Calculated properties

When hexagonal MgZnO2 in P-6m2 is calculated with optB88-vdW, the cell volume per atom is 11.5 A^3/atom.

When B2 RhGa in Pm-3m is calculated with GGA-PBEsol, the bulk modulus is 212 GPa.

We ran rSCAN on perovskite CsCdF3 (remark: doubtful) and found that its harmonic mean of the directional hole effective masses is 1.041 mₑ.

We ran HSE06@PBE on rhombohedral KO3Br in R3m and found that its calculated minimum direct band gap is 4.863 eV.

We ran PBE0 on Li2CN2 in I4/mmm (at 6 GPa) and found that its calculated band gap is 5.82 eV.

When Heusler LiNi2Ge in Fm-3m is calculated with GGA-PBEsol, the calculated density is 7.461 g/cc, the mean nearest-neighbour distance is 2.424 Å, the lattice constant a is 5.597 Å and the mean distance between the germanium site and the 8 closest atoms is 2.424 Å.

When monoclinic Cd2SeS in Cm is calculated with GGA-PBEsol, the Voigt–Reuss–Hill shear modulus is 15.88 GPa, the VRH Young's modulus is 43.55 GPa, the highest phonon frequency at q = 0 for the cell used in the calculation is 275.1 1/cm, the enthalpy of mixing ΔH_mix from the P63mc end members CdSe and CdS is 6.148 meV atom⁻¹, the Poisson's ratio (Hill) is 0.371 and the longitudinal wave speed cL in a polycrystal is 3.839 km s⁻¹.

We ran mBJ on tetragonal Cd2HgSe3 in I-4m2 and found that its calculated minimum direct band gap is 1.223 eV.

We ran optB86b-vdW on tetragonal Ru2AlSi in P4/mmm (1 + 1 superlattice) and found that its ΔEf is -0.67 eV/atom.

We ran rev-vdW-DF2 on tetragonal ZrCu in P4/nmm and found that its average DOS within approximately ±0.2 eV of the Fermi level is 0.599 states/eV per atom and its ⟨vF⟩ is 4.877 10⁵ m/s.

We ran GGA-PBEsol on w-BN and found that its lowest ω_opt(Γ) (< 0 if imaginary) is 468.1 1/cm, its isotropic average of the lattice thermal conductivity tensor at room temperature is 714.6 W m⁻¹ K⁻¹, its lattice thermal conductivity perpendicular to the c axis at room temperature is 734.1 W m⁻¹ K⁻¹, its lattice thermal conductivity parallel to c (300 K) is 675.5 W m⁻¹ K⁻¹ and its average κL at room temperature (isotopically pure) is 1332 W m⁻¹ K⁻¹. Measurements on BN (cubic, F-43m) find a thermal conductivity of 6 W/(cm K) (300 K). Measurements on BN (hexagonal, P63/mmc) find a thermal conductivity of 390 W/(m K) (in the basal plane, 298 K, bulk) and a thermal conductivity of 3 W/(m K) (along c, approximate value).

When fluorite-type PtSn2 (+3% uniaxial strain along [111], other dimensions held) is calculated with GGA-PBEsol, the ρph(300 K) in the ab plane is 13.06 μΩ cm, the phonon contribution to the c-axis resistivity at room temperature is 12.99 μΩ cm, the electron-phonon coupling constant λ is 0.377 and the electronic mean free path ℓ at room temperature is 11.85 nm.